- HfLi2O6Te [R3], neutral oxygen monovacancy (4-fold site), 70-atom cell: DFT (r2SCAN) mean outward NN displacement Δr around the defect 0.138 Å, largest displacement magnitude among host-lattice atoms 0.337 Å
- Pd3TiZn2 [P4/mmm], neutral titanium antisite on the zinc site, 24-atom cell: DFT (r2SCAN) mean outward NN displacement Δr around the defect 0.004 Å, largest displacement magnitude among host-lattice atoms 0.064 Å
- CuIn2S2Se2 [C2], neutral selenium monovacancy, 35-atom cell: DFT (r2SCAN) mean outward NN displacement Δr around the defect 0.677 Å, largest displacement magnitude among host-lattice atoms 0.760 Å
- CdCl5Cs3 [I4/mcm], neutral chlorine monovacancy (6-fold site), 36-atom cell: DFT (r2SCAN) mean outward NN displacement Δr around the defect -0.544 Å, largest displacement magnitude among host-lattice atoms 0.556 Å
- ordered CdS0.875Se0.125 [Pmm2], neutral sulfur antisite on the cadmium site (site 5 of 6), 32-atom cell: DFT (r2SCAN) mean outward NN displacement Δr around the defect 0.000 Å, largest displacement magnitude among host-lattice atoms 0.435 Å
- AtBaH [P4/nmm], neutral barium monovacancy, 24-atom cell: DFT (r2SCAN) mean outward NN displacement Δr around the defect 0.396 Å, largest displacement magnitude among host-lattice atoms 0.396 Å
- As4BeCdSn2 [I-42m], neutral beryllium monovacancy, 32-atom cell: DFT (r2SCAN) mean outward NN displacement Δr around the defect -0.149 Å, largest displacement magnitude among host-lattice atoms 0.177 Å
- La2MgY [P4mm], neutral yttrium antisite on the lanthanum site (next to 8 La and 4 Y), 32-atom cell: DFT (r2SCAN) mean outward NN displacement Δr around the defect 0.005 Å, largest displacement magnitude among host-lattice atoms 0.036 Å
- CoGa4Ir2 [R-3m], neutral iridium antisite on the cobalt site, 28-atom cell: DFT (r2SCAN) mean outward NN displacement Δr around the defect 0.023 Å, largest displacement magnitude among host-lattice atoms 0.042 Å
- ordered Zr0.5Ti0.5N [P-3m1], neutral zirconium monovacancy (site 1 of 2), 48-atom cell: DFT (r2SCAN) mean outward NN displacement Δr around the defect 0.069 Å, largest displacement magnitude among host-lattice atoms 0.106 Å
- BaBiO6Pt [P312], neutral oxygen monovacancy, 27-atom cell: DFT (r2SCAN) mean outward NN displacement Δr around the defect 0.148 Å, largest displacement magnitude among host-lattice atoms 0.504 Å
- InScSe3Zn [Cmcm], neutral indium monovacancy, 36-atom cell: DFT (r2SCAN) mean outward NN displacement Δr around the defect 0.018 Å, largest displacement magnitude among host-lattice atoms 0.261 Å
- ordered Si0.5Ge0.25Sn0.25 [P-3m1], neutral silicon monovacancy (next to 3 Ge and 1 Si), 32-atom cell: DFT (r2SCAN) mean outward NN displacement Δr around the defect -0.007 Å, largest displacement magnitude among host-lattice atoms 0.340 Å
- NiCuAl3 [P3m1], neutral Cu-on-Al antisite (next to 6 Al, 3 Cu and 3 Ni), 30-atom cell: DFT (r2SCAN) mean outward NN displacement Δr around the defect -0.024 Å, largest displacement magnitude among host-lattice atoms 0.109 Å
- AlSn3Zr5 [P6_3/mcm], neutral tin monovacancy, 36-atom cell: DFT (r2SCAN) mean outward NN displacement Δr around the defect -0.021 Å, largest displacement magnitude among host-lattice atoms 0.083 Å
- LaTa3O9 [Pnma], neutral Ta-on-La antisite, 52-atom cell: DFT (r2SCAN) mean outward NN displacement Δr around the defect -0.118 Å, largest displacement magnitude among host-lattice atoms 0.446 Å
- FH3K4 [Pm-3m], neutral fluorine monovacancy, 32-atom cell: DFT (r2SCAN) mean outward NN displacement Δr around the defect 0.147 Å, largest displacement magnitude among host-lattice atoms 0.147 Å
- Ag7Au [Fm-3m], neutral gold monovacancy, 32-atom cell: DFT (r2SCAN) mean outward NN displacement Δr around the defect -0.042 Å, largest displacement magnitude among host-lattice atoms 0.042 Å
- ordered Cd0.75Zn0.25S0.5Te0.5 [P3m1], neutral cadmium monovacancy (site 3 of 3), 32-atom cell: DFT (r2SCAN) mean outward NN displacement Δr around the defect -0.102 Å, largest displacement magnitude among host-lattice atoms 0.309 Å
- Cu2RuSc4Zn [R-3m], neutral ruthenium monovacancy, 32-atom cell: DFT (r2SCAN) mean outward NN displacement Δr around the defect 0.012 Å, largest displacement magnitude among host-lattice atoms 0.071 Å
- Nb2TiC3 [C2/m], neutral Ti-on-Nb antisite (site 2 of 3), 36-atom cell: DFT (r2SCAN) mean outward NN displacement Δr around the defect -0.024 Å, largest displacement magnitude among host-lattice atoms 0.025 Å
- Ca3PdIn3Ge2 [P31m], neutral Pd-on-Ge antisite, 27-atom cell: DFT (r2SCAN) mean outward NN displacement Δr around the defect -0.024 Å, largest displacement magnitude among host-lattice atoms 0.056 Å
- As2AuCs3K2 [R-3m], neutral gold antisite on the arsenic site, 32-atom cell: hybrid DFT (HSE06) mean outward NN displacement Δr around the defect 0.452 Å, largest displacement magnitude among host-lattice atoms 0.452 Å
- B2FeNi3 [C2], neutral boron monovacancy (next to 2 B, 4 Fe and 4 Ni), 36-atom cell: DFT-PBEsol mean outward NN displacement Δr around the defect -0.016 Å, largest displacement magnitude among host-lattice atoms 0.055 Å